{"formula": "thermal ALD of IrAl on Al/Ir-terminated IrAl(110) from Ir(CH2CHCH2)(CO)3, then AlCl3, then H2", "case": "doses: 10 Pa for 2 s then 100 Pa for 10 s then 100 Pa for 10 s, with 5 s purges", "xc": "a mean-field microkinetic model on rev-vdW-DF2 (worse than guessing on published processes)", "remark": "this model missed its lab check; growth from the precursor alone may be false; the model has no sink for the precursor's carbon, so any that stays limits growth; self-limited growth, off the film's composition", "net number of Al atoms deposited per unit area per cycle at 200 °C [atoms/nm²]": 0.0050, "net number of Ir atoms deposited per unit area per cycle at 200 °C [atoms/nm²]": 5.0, "net number of Al atoms deposited per unit area per cycle at 300 °C [atoms/nm²]": 1.5, "net number of Ir atoms deposited per unit area per cycle at 300 °C [atoms/nm²]": 4.2, "net number of Al atoms deposited per unit area per cycle at 400 °C [atoms/nm²]": 0.41, "net number of Ir atoms deposited per unit area per cycle at 400 °C [atoms/nm²]": 22}
{"formula": "thermal ALD of NiAl on Al/Ni-terminated NiAl(110) from Ni(tmeda)Cl2, then Al(CH3)3", "case": "doses: 10 Pa for 2 s then 100 Pa for 10 s, with 5 s purges, tmeda: tetramethylethylenediamine", "xc": "a mean-field microkinetic model on rev-vdW-DF2 (worse than guessing on published processes)", "remark": "this model missed its lab check; the model has no sink for the precursor's carbon, so any that stays limits growth; no growth of NiAl, with solid C favoured; that may be false, as this functional puts deposition too far uphill; the co-reactant alone keeps depositing its own metal; not yet steady", "net number of Al atoms deposited per unit area per cycle at 300 °C [atoms/nm²]": 0.031, "net number of Ni atoms deposited per unit area per cycle at 300 °C [atoms/nm²]": 0.00, "net number of Al atoms deposited per unit area per cycle at 400 °C [atoms/nm²]": 0.59, "net number of Ni atoms deposited per unit area per cycle at 400 °C [atoms/nm²]": 0.00}
{"formula": "thermal ALD of Al3Sc on Al/Sc-terminated Al3Sc(111) from ScBr3, then AlCl3, then H2", "case": "doses: 10 Pa for 2 s then 100 Pa for 10 s then 100 Pa for 10 s, with 5 s purges", "xc": "a mean-field microkinetic model on optB88-vdW//rev-vdW-DF2 (worse than guessing on published processes)", "remark": "this model missed its lab check; saturation is unsure, as dense layers rebuild the surface; no growth of Al3Sc, with solid ScCl3 favoured; that may be false, as this functional puts deposition too far uphill", "net number of Al atoms deposited per unit area per cycle at 100 °C [atoms/nm²]": 0.00, "net number of Sc atoms deposited per unit area per cycle at 100 °C [atoms/nm²]": 0.00}
{"formula": "thermal ALD of RuAl on Al-terminated RuAl(100) from RuCp2, then Al(N(CH3)2)3, then H2", "case": "doses: 10 Pa for 2 s then 100 Pa for 10 s then 100 Pa for 10 s, with 5 s purges", "xc": "a mean-field microkinetic model on r2SCAN+rVV10//rev-vdW-DF2 (worse than guessing on published processes)", "remark": "this model missed its lab check; the model has no sink for the precursor's carbon, so any that stays limits growth; no growth of RuAl, with solid C favoured; that may be false, as this functional puts deposition too far uphill", "net number of Al atoms deposited per unit area per cycle at 100 °C [atoms/nm²]": 0.00, "net number of Ru atoms deposited per unit area per cycle at 100 °C [atoms/nm²]": 0.00}
{"formula": "thermal ALD of CoAl on Al/Co-terminated CoAl(110) from Co(acac)2, then AlH(CH3)2", "case": "doses: 10 Pa for 2 s then 100 Pa for 10 s, with 5 s purges, acac: acetylacetonate", "xc": "a mean-field microkinetic model on r2SCAN+rVV10//rev-vdW-DF2 (worse than guessing on published processes)", "remark": "this model missed its lab check; the model has no sink for the precursor's carbon, so any that stays limits growth; the precursor may be bound too weakly, as this method favours another spin; the slab's lower magnetic state isn't used; no growth of CoAl, with solid C favoured; that may be false, as this functional puts deposition too far uphill; the co-reactant alone keeps depositing its own metal; not yet steady", "net number of Al atoms deposited per unit area per cycle at 200 °C [atoms/nm²]": 0.28, "net number of Co atoms deposited per unit area per cycle at 200 °C [atoms/nm²]": 0.00}
{"formula": "thermal ALD cycle TiCl4 → purge → Al(C2H5)3 → purge for Al3Ti on the Al-terminated (110) surface of Al3Ti", "case": "doses: 10 Pa for 2 s then 100 Pa for 10 s, with 5 s purges", "xc": "a mean-field microkinetic model on optB88-vdW//rev-vdW-DF2 (worse than guessing on published processes)", "remark": "this model missed its lab check; saturation is unsure, as dense layers rebuild the surface; no growth of Al3Ti, with solid TiC favoured; that may be false, as this functional puts deposition too far uphill", "net number of Al atoms deposited per unit area per cycle at 200 °C [atoms/nm²]": 0.00, "net number of Ti atoms deposited per unit area per cycle at 200 °C [atoms/nm²]": 0.024}
{"formula": "thermal ALD of RhAl on Al/Rh-terminated RhAl(110) from Rh(C2H4)2Cp, then Al(CH3)3, then H2", "case": "doses: 10 Pa for 2 s then 100 Pa for 10 s then 100 Pa for 10 s, with 5 s purges", "xc": "a mean-field microkinetic model on optB88-vdW//rev-vdW-DF2 (worse than guessing on published processes)", "remark": "this model missed its lab check; the model has no sink for the precursor's carbon, so any that stays limits growth; self-limited growth, off the film's composition, with solid C favoured", "net number of Al atoms deposited per unit area per cycle at 200 °C [atoms/nm²]": 1.2, "net number of Rh atoms deposited per unit area per cycle at 200 °C [atoms/nm²]": 2.9, "net number of Al atoms deposited per unit area per cycle at 300 °C [atoms/nm²]": 6.4, "net number of Rh atoms deposited per unit area per cycle at 300 °C [atoms/nm²]": 2.9}
{"formula": "Al3Ta growth by thermal ALD on aluminum-terminated Al3Ta(110) from Ta(CH3)3Cl2, then the aluminum precursor Al(N(CH3)2)3 and finally H2", "case": "doses: 10 Pa for 2 s then 100 Pa for 10 s then 100 Pa for 10 s, with 5 s purges", "xc": "a mean-field microkinetic model on r2SCAN+rVV10//rev-vdW-DF2 (worse than guessing on published processes)", "remark": "this model missed its lab check; growth from the precursor alone may be false; the model has no sink for the precursor's carbon, so any that stays limits growth; saturation is unsure, as dense layers rebuild the surface; the cycles deposit an excess of the co-reactant's metal, off the film's composition, with solid AlN favoured; the amount may depend on the film's assumed reach; the co-reactant alone keeps depositing its own metal", "net number of Al atoms deposited per unit area per cycle at 400 °C [atoms/nm²]": 270, "net number of Ta atoms deposited per unit area per cycle at 400 °C [atoms/nm²]": 8.0}
{"formula": "thermal ALD of CuAl2 on Al-terminated θ-CuAl2(001) from Cu(P(CH3)3)(acac), then AlI3, then H2", "case": "doses: 10 Pa for 2 s then 100 Pa for 10 s then 100 Pa for 10 s, with 5 s purges, acac: acetylacetonate", "xc": "a mean-field microkinetic model on rev-vdW-DF2 (worse than guessing on published processes)", "remark": "this model missed its lab check; the precursor already loosens a ligand as it lands; the model has no sink for the precursor's carbon, so any that stays limits growth; saturation is unsure, as dense layers rebuild the surface; no growth of CuAl2, with solid C favoured; that may be false, as this functional puts deposition too far uphill; not yet steady", "net number of Al atoms deposited per unit area per cycle at 200 °C [atoms/nm²]": -0.0052, "net number of Cu atoms deposited per unit area per cycle at 200 °C [atoms/nm²]": 0.00}
{"formula": "thermal ALD of TiAl on Al-terminated γ-TiAl(110) from Ti(C6H6)2, then Al(CH3CH(CH2)CH3)3", "case": "doses: 10 Pa for 2 s then 100 Pa for 10 s, with 5 s purges", "xc": "a mean-field microkinetic model on r2SCAN+rVV10//rev-vdW-DF2 (worse than guessing on published processes)", "remark": "this model missed its lab check; the model has no sink for the precursor's carbon, so any that stays limits growth; saturation is unsure, as dense layers rebuild the surface; the slab's lower magnetic state isn't used; no growth of TiAl, with solid TiC favoured; that may be false, as this functional puts deposition too far uphill", "net number of Al atoms deposited per unit area per cycle at 100 °C [atoms/nm²]": 0.00, "net number of Ti atoms deposited per unit area per cycle at 100 °C [atoms/nm²]": 0.00}